Calculated properties

| crystal | space group | method | enthalpy of formation [eV atom⁻¹] |
|---|---|---|---|
| Rh₂BaO₆ | P3̄1m | r2SCAN meta-GGA | -1.32 |